Simulation summary

AlCuSc₂ [P4/mmm, tetragonal] by LDA => incompressibility 95 GPa
W₁₂MoNb₂Ta [Fmmm, orthorhombic] by PBEsol => incompressibility 295 GPa
Co2NiPtCu6 [Pm] by PET-OMat-S (machine-learned potential) => incompressibility 167 GPa
Co₂TiSc [P4/mmm, tetragonal] by PBEsol => incompressibility 125 GPa
ordered HfZr₀.₅Ti₀.₅N [Amm2, orthorhombic] by MACE-MPA-0 (machine-learned potential) => incompressibility 199 GPa
Li2ZnSiSe2Te2 [C2] by r2SCAN => incompressibility 37 GPa
Hg₃Cd₃SeTe₅ [P3m1, trigonal] by PET-OMat-S+D3(BJ) (machine-learned potential) => incompressibility 40 GPa
Mo₄C₃ [R3m, rhombohedral] by PBEsol => incompressibility 322 GPa
La2CoRh3Pt6 [C2/m] by r2SCAN (remark: not the ground state) => incompressibility 176 GPa
ordered Sn₀.₅Ge₀.₂₅Si₀.₂₅ [P-3m1, trigonal] by PBEsol => incompressibility 52 GPa
Ce₄TeSe₃Cl₄ [I4mm, tetragonal] by SevenNet-l3i5 (machine-learned potential) => incompressibility 54 GPa
Zn3SSeTe [Imm2] by Stillinger-Weber (force field) => incompressibility 86 GPa
Ga₂MgSe₂Te₂ [C2, monoclinic] by r2SCAN => incompressibility 34 GPa
ordered Sn₀.₁₈₇₅Si₀.₃₁₂₅Ge₀.₅ [R3m, rhombohedral] by MACE-MPA-0 (machine-learned potential) => incompressibility 64 GPa
CuAg₅ [P4/mmm, tetragonal] by PBEsol => incompressibility 124 GPa
VB [Pnma] by HSE06 => incompressibility 305 GPa